DFT results

Within hybrid DFT (HSE06), the (010) surface of Al1 Au4 (Cmmm) (14.6 Å thick film) (remark: doubtful: it includes the strain energy of another functional's geometry) is found to have a surface energy of 1.00 J m⁻².